When the (100) facet of HfBa<sub>3</sub>O<sub>5</sub> (I4/mcm, tetragonal) is calculated with DFT-r2SCAN, the surface energy per unit area is 0.52 J/m².

We ran DFT-r2SCAN on the (100) surface of HfSiO4 (I41/amd) and found that its surface energy per unit area is 1.16 J/m².

When the (110) surface of ZrSn2N4 (Imma) is calculated with r2SCAN+rVV10, the surface energy per unit area is 1.71 J/m².

When the (001) surface of InTi3S6 (C2/m) is calculated with r2SCAN+rVV10, the surface energy per unit area is 0.25 J/m².

When the (001) surface of Ca7Ag24BeF48 (Cm) is calculated with DFT-r2SCAN (remark: may be polar), the surface energy per unit area is 0.33 J/m².

We ran r2SCAN+rVV10 on the (131) facet of ordered BiSe<sub>0.5</sub>S<sub>1.5</sub> (Cmc2<sub>1</sub>, orthorhombic) and found that its surface energy per unit area is 0.48 J/m².

When the (10-12) facet of hexagonal pentatitanium trisilicide is calculated with DFT-PBEsol, the surface energy per unit area is 2.27 J/m².

When the (012) facet of ReC<sub>12</sub>As<sub>3</sub>N<sub>12</sub>F<sub>32</sub> (P1, triclinic) is calculated with DFT-r2SCAN, the surface energy per unit area is 0.04 J/m².